Calculated properties

| formula | symmetry | functional | result |
|---|---|---|---|
| cubic Cs2AsBrCl6 | #225 | r2SCAN+rVV10 shifted to the HSE06 gap | refractive index at long wavelengths 2.87; electronic permittivity 8.25; refractive index at 589 nm 0.54; onset of direct absorption at 1 per μm 1.09 eV; theoretical onset above band gap 0.52 eV; onset of direct absorption at 10 per μm 1.30 eV |
| rhombohedral Li2(BH4)(NH2) | #148 | r2SCAN shifted to the HSE06 gap | refractive index at long wavelengths 1.53; electronic permittivity 2.34; refractive index at 589 nm 1.55; birefringence at long wavelengths 0.004; birefringence at 589 nm 0.004; Abbe number 49 |
| LaAg3Cl6 | R-3 | r2SCAN+rVV10 shifted to the HSE06 gap | refractive index at long wavelengths 1.89; electronic permittivity 3.56; refractive index at 589 nm 1.93; birefringence at long wavelengths 0.028; birefringence at 589 nm 0.031; Abbe number 31 |
| monoclinic InVSe2 | #8 | r2SCAN+rVV10 shifted to the HSE06 gap | refractive index at long wavelengths 4.17; electronic permittivity 17.4; refractive index at 589 nm 3.79; birefringence at long wavelengths 0.485; birefringence at 589 nm 0.240; onset of direct absorption at 1 per μm 0.64 eV |
| rhombohedral KSmSeS | #160 | r2SCAN+rVV10 shifted to the HSE06 gap | refractive index at long wavelengths 2.23; electronic permittivity 4.99; refractive index at 589 nm 2.37; birefringence at long wavelengths 0.125; birefringence at 589 nm 0.169; Abbe number 12 |
| InF | Aem2 | r2SCAN+rVV10 shifted to the HSE06 gap | refractive index at long wavelengths 2.75; electronic permittivity 7.54; refractive index at 589 nm 3.44; birefringence at long wavelengths 0.432; birefringence at 589 nm 1.000; onset of direct absorption at 1 per μm 2.35 eV |
| monoclinic C6H4Cl2CuN2 | #14 | r2SCAN+rVV10 shifted to the HSE06 gap | refractive index at long wavelengths 1.78; electronic permittivity 3.16; refractive index at 589 nm 1.82; birefringence at long wavelengths 0.297; birefringence at 589 nm 0.320; Abbe number 23 |
| Ca3IrO6 | R-3 | r2SCAN shifted to the HSE06 gap | refractive index at long wavelengths 2.21; electronic permittivity 4.87; refractive index at 589 nm 2.51; birefringence at long wavelengths 0.067; birefringence at 589 nm 0.155; onset of direct absorption at 1 per μm 2.31 eV |
| triclinic Ca2MoN3 | #2 | r2SCAN shifted to the HSE06 gap | refractive index at long wavelengths 2.56; electronic permittivity 6.54; refractive index at 589 nm 2.87; birefringence at long wavelengths 0.290; birefringence at 589 nm 0.292; onset of direct absorption at 1 per μm 2.04 eV |
| monoclinic AgAlCl5 | #15 | r2SCAN+rVV10 shifted to the HSE06 gap | refractive index at long wavelengths 2.21; electronic permittivity 4.86; refractive index at 589 nm 2.01; birefringence at long wavelengths 0.896; birefringence at 589 nm 0.882; onset of direct absorption at 1 per μm 1.46 eV |
| monoclinic Ca3Ce2ZrN6 | #12 | r2SCAN shifted to the HSE06 gap | refractive index at long wavelengths 2.78; electronic permittivity 7.71; refractive index at 589 nm 3.29; birefringence at long wavelengths 0.264; birefringence at 589 nm 0.517; onset of direct absorption at 1 per μm 2.21 eV |
| triclinic Mg2As2O5 | #2 | r2SCAN shifted to the HSE06 gap | refractive index at long wavelengths 1.86; electronic permittivity 3.45; refractive index at 589 nm 1.90; birefringence at long wavelengths 0.044; birefringence at 589 nm 0.052; Abbe number 30 |
| triclinic KAuI6 | #2 | r2SCAN+rVV10 shifted to the HSE06 gap | refractive index at long wavelengths 2.66; electronic permittivity 7.06; refractive index at 589 nm 3.47; birefringence at long wavelengths 0.382; birefringence at 589 nm 0.847; onset of direct absorption at 1 per μm 1.73 eV |
| orthorhombic BaSr3S4 | #65 | r2SCAN+rVV10 shifted to the HSE06 gap | refractive index at long wavelengths 2.09; electronic permittivity 4.35; refractive index at 589 nm 2.17; birefringence at long wavelengths 0.002; birefringence at 589 nm 0.002; Abbe number 17 |
| triclinic ZrSeSI2 | #2 | r2SCAN+rVV10 shifted to the HSE06 gap | refractive index at long wavelengths 2.49; electronic permittivity 6.22; refractive index at 589 nm 2.88; birefringence at long wavelengths 0.096; birefringence at 589 nm 0.193; onset of direct absorption at 1 per μm 2.09 eV |
| orthorhombic TlMn2Cl5 | #63 | r2SCAN+U+rVV10 shifted to the HSE06 gap | refractive index at long wavelengths 1.92; electronic permittivity 3.69; refractive index at 589 nm 1.96; birefringence at long wavelengths 0.027; birefringence at 589 nm 0.030; Abbe number 31 |